DFT results

Calculations on ZrTiGe2O8 (Immm) (at 10 GPa) with DD-r²SCANH yield a calculated smallest direct gap of 4.000 eV.
With BEEF-vdW, we obtain for MgGa2Se2Te2 (C2) a transverse speed of sound in a polycrystal of 1.930 km/s and an elastic Debye temperature of 204.8 K.
Calculations on Cs$_{5}$AgCl$_{4}$ (I4/mmm, #139) (+1.6% axial strain along [001] at fixed cross-section) with DFT-HSE06 (remark: without LO-TO splitting) yield a top optical phonon of 125 cm⁻¹.
With DFT-r2SCAN, we obtain for AuHg$_{2}$AlS$_{4}$ (I-42m, #121) (using the AgHg$_{2}$AlS$_{4}$ cell parameters) a calculated smallest direct gap of 0.287 eV.
With DFT-HSE06, we obtain for NaRbTe (F-43m, #216) a density of 3.025 g/cm³, a mean distance to the nearest neighbour of 3.479 Å, a lattice constant a of 8.033 Å and a mean distance from the Na site to its 4 nearest neighbours of 3.479 Å.
Calculations on Sr$_{2}$PdSn$_{3}$ (Cm, #8) with DFT-r2SCAN yield a volume of 27.7 Å³ per atom.
Calculations on ZrIn2Al (I4/mmm) (on the lattice of ZrIn2Ga) with SCAN+rVV10 yield a density of states within about 0.2 eV of the Fermi level of 0.296 states/eV per atom and a mean Fermi velocity of 7.211 10⁵ m/s.
Calculations on Be$_{2}$PAt (I-42d, #122) with DFT-PBEsol yield an energy of formation of -0.23 eV per atom.
With DFT-HSE06, we obtain for trigonal LiNbO$_{3}$ (-2% (0001) biaxial strain) a calculated smallest direct gap of 5.139 eV. In the lab, unstrained LiNbO3 (R3c) shows a smallest direct gap of 3.8 eV (single crystal, optical absorption).
Calculations on ordered In$_{0.25}$Ga$_{0.75}$P$_{0.25}$Sb$_{0.5}$As$_{0.25}$ (Pmm2, #25) (-3% axial strain along [001] at fixed cross-section) with DFT-PBEsol (remark: without LO-TO splitting) yield a top optical phonon of 322 cm⁻¹.
Calculations on TlLiCd$_{3}$O$_{4}$ (Cm, #8) with DD-r²SCANH+SOC yield a calculated band gap of 2.62 eV.
Calculations on MgIn$_{2}$SnAs$_{4}$ (I-42m, #121) with DFT-PBEsol (remark: without LO-TO splitting) yield a top optical phonon of 287 cm⁻¹.
Calculations on Zr$_{2}$Nb$_{2}$VN$_{5}$ (P3m1, #156) with PET-OMAD-S (machine-learned potential) yield a lowest optical phonon at the zone centre (negative if imaginary) of 92.54 cm⁻¹.
Calculations on Sr$_{2}$CoIrIn$_{4}$ (Amm2, #38) with HSEsol yield a volume of 22.9 Å³ per atom.
With DFT-r2SCAN, we obtain for Cu$_{3}$TaS$_{3}$Te (R3m, #160) (+3.38% shear, axes [0001] and [1-100]) (remark: without LO-TO splitting) a top optical phonon of 417 cm⁻¹.
With DFT-r2SCAN, we obtain for ordered Ga$_{0.4}$Al$_{0.6}$As (R3m, #160) (at 4 GPa) a volume of 21.8 Å³ per atom.
With r²SCAN+SOC, we obtain for K$_{2}$SeI$_{4}$ (I4/mmm, #139) (+2.25% shear, axes [001] and [110]) an energy relative to the unstrained cell of 0.249 meV/atom and a shear stress of 0.081 GPa.
Calculations on CoIr$_{3}$Sb$_{4}$TeSe$_{3}$ (R3, #146) with DFT-r2SCAN yield a hole mass (harmonic mean over directions) of 0.422 m_e, a highest zone-centre vibration of the computed cell of 243.1 cm⁻¹ and an energy of mixing from Ir4Sb4TeSe3 and Co4Sb4TeSe3 in the R3 structure of 16.16 meV/atom.
Calculations on LaSb2O4I (P4/mmm) with SCAN yield an energy of formation of -2.08 eV per atom.
With PET-OMat-S (machine-learned potential), we obtain for ordered K$_{1.5}$Na$_{0.5}$CuAs (Pm, #6) a shear modulus (Hill average) of 10.56 GPa, a Young's modulus (Hill average) of 27.01 GPa, a highest zone-centre vibration of the computed cell of 268.9 cm⁻¹, an energy of mixing from Na2CuAs and K2CuAs in the Cmcm structure of 14.84 meV/atom, a Poisson's ratio (Hill average) of 0.279 and a longitudinal speed of sound in a polycrystal of 3.272 km/s.
Calculations on Sc2InGaO6 (P-3m1) (-1% uniaxial strain along [0001]) with mBJ yield a calculated smallest direct gap of 4.191 eV.
Calculations on ordered Hf$_{0.5}$Zr$_{2.5}$Rh$_{2}$Cu (I4mm, #107) (+4.5% (110) biaxial strain) with DFT (LDA) yield a calculated band gap of 0.00 eV.
Calculations on Ca2VAsO7 (Cm) (+0.5% uniaxial strain along [100]) with DFT-r2SCAN yield a longest distance from V to its first shell of neighbours of 1.785 Å and a mean transverse strain of -0.172 %.
Calculations on LiCuSc$_{2}$Te$_{4}$ (I-42m, #121) with SevenNet-0 (machine-learned potential) yield an elastic constant C44 of 11.71 GPa, a Poisson's ratio (Hill average) of 0.390, a longitudinal speed of sound in a polycrystal of 3.299 km/s, a transverse speed of sound in a polycrystal of 1.403 km/s and an elastic Debye temperature of 147.5 K.
With DFT-HSE06, we obtain for In2Ga2AlAs5 (I-4m2) (-0.8% biaxial strain in the (001) plane) a lattice constant a of 4.097 Å, a lattice constant c of 29.58 Å, a density of 5.155 g/cm³, a mean distance to the nearest neighbour of 2.499 Å, a shortest distance from Ga to its first shell of neighbours of 2.473 Å and a longest distance from Ga to its first shell of neighbours of 2.481 Å.
With PET-OMAD-S (machine-learned potential), we obtain for Ga$_{4}$PAs$_{2}$Bi (Amm2, #38) (remark: without LO-TO splitting) a top optical phonon of 317 cm⁻¹.
With M06-SX, we obtain for CsPdBr$_{3}$ (C2/m, #12) (+4.5% (100) biaxial strain, out-of-plane dimension fixed) a calculated smallest direct gap of 3.206 eV.
With AM05, we obtain for TiCo4Al3 (I4/mmm) a density of states within about 0.2 eV of the Fermi level of 0.707 states/eV per atom, a spin polarisation near the Fermi level of 29.86 % and a largest spin moment on one atom of 0.207 μB.
With DFT-r2SCAN, we obtain for Sr6CuN (C2/m) (on the lattice of Sr6AuN) a mean distance to the nearest neighbour of 2.707 Å and a mean distance from the Cu site to its 6 nearest neighbours of 3.102 Å.
Calculations on Sr$_{2}$RuGa (R3m, #160) with DFT-r2SCAN yield a volume of 33.0 Å³ per atom.
Calculations on antiperovskite AuCa<sub>3</sub>N with DFT-HSE06 yield an energy of formation of -0.70 eV per atom.
With DFT-PBEsol, we obtain for Ta$_{6}$CSb (R-3, #148) a calculated band gap of 0.00 eV.